bare Mo(110), inhibitor layer of HCOOH (bound by HCOOH → CHO2* + ½ H2), 1.54 nm² cell, 0.7 molecules per nm² by r2SCAN+rVV10 => fraction of the surface covered by the molecules' van der Waals spheres 0.10, diameter of the widest opening 10.7 Å, mean height of the molecules' top atoms above the surface 2.8 Å
amorphous InGaZnO4 of low density (5.53 g/cm³), O atom (bonded to 2 In and 1 Ga at 1.84 to 2.16 Å), defect-free, quenched sample 2 by r2SCAN with semicore states (remark: such values missed their lab check; a learned potential made the glass; the sign means little, as η is near 1) => quadrupole coupling C_Q of ¹⁷O 4.59 MHz
gas-phase EI fragmentation SnHI + e⁻ → [SnH]⁺ + I + 2e⁻ by r2SCAN-D4//ωB97X-D3(BJ) (remark: not checked against measurements) => thermochemical threshold energy at 0 K 10.20 eV
alpha-quartz SiO2 (P3221), interstitial F, charge 0, spin 1/2, about C1 symmetry by DD-PBE0 on HSE06 geometries => net spin on all the F atoms 0.00 electrons, net spin on all the O atoms 1.01 electrons, net spin on all the Si atoms -0.01 electrons